Computed values

an O vacancy with added 2 H near the interface of Al2O3 on As-terminated In0.5Ga0.5As(001), 1.0 Å into the amorphous Al2O3 from interface 1, the upper As-terminated (001) face of In0.5Ga0.5As against Al2O3 by TASK (remark: one site in one model; shallow levels aren't counted; includes a wider rearrangement of the stack) -> stable charge with the Fermi level at the VBM of In0.5Ga0.5As 0.00 e, stable charge with the Fermi level at the CBM of In0.5Ga0.5As -2 e